{"formula": "Rh₃InBa₂O₈", "sg": "R3m", "xc": "mBEEF", "average volume per atom [Å³/atom]": 15.2}
{"formula": "Ba2ZnO3", "sg": "Cmc21", "xc": "PBEsol", "static dielectric constant ε_0": 23.9}
{"formula": "Mg₃Cd₃S₄Se₂", "sg": "P3m1", "xc": "r2SCAN", "electron effective mass m* [m_0]": 0.21}
{"formula": "ZnInAsTe", "sg": "R3m", "xc": "AFQMC", "cohesive energy of the solid [eV/atom]": 2.774}
{"formula": "Y₂S", "sg": "P4/nmm", "xc": "PBEsol", "ΔH_f [eV/atom]": -1.42}
{"formula": "ZnPtHfMg", "sg": "F4̄3m", "xc": "TM", "ΔH_f [eV/atom]": -0.58}
{"formula": "ordered LaOCl₀.₅I₀.₅", "sg": "P4mm", "xc": "r2SCAN", "ΔH_f [eV/atom]": -3.35}
{"formula": "MoO2Cl2", "sg": "Pmc21", "observed": "MoO2Cl2 (phase not stated): formation enthalpy -169.8 kcal/mol", "xc": "rVV10", "ΔH_f [eV/atom]": -1.63}
{"formula": "Zn₃Cd₂MgO₆", "sg": "R3", "xc": "PET-OMat-S (machine-learned potential)", "Hill shear modulus [GPa]": 32.60, "Young's modulus E in the Hill approximation [GPa]": 88.76, "elastic constant C11 [GPa]": 151.9, "elastic constant C12 [GPa]": 85.28, "elastic constant C13 [GPa]": 81.53, "elastic constant C33 [GPa]": 161.5}
{"formula": "CaSbO₂Cl", "sg": "P2₁/m", "case": "ε_biax = -2% in the (001) plane", "xc": "G0W0+BSE", "lowest direct exciton binding energy [eV]": 0.714, "lowest optically allowed excitonic transition energy [eV]": 5.228, "n_BSE(589 nm)": 2.049}
{"formula": "ordered Mg₀.₅Cd₀.₂₅Zn₀.₂₅Se", "sg": "P4̄2m", "xc": "SevenNet-0 (machine-learned potential)", "bulk elastic modulus [GPa]": 48}
{"formula": "T′-La2PdO4", "sg": "I4/mmm", "xc": "HSE06", "remark": "doubtful", "calculated minimum direct energy gap [eV]": 1.450}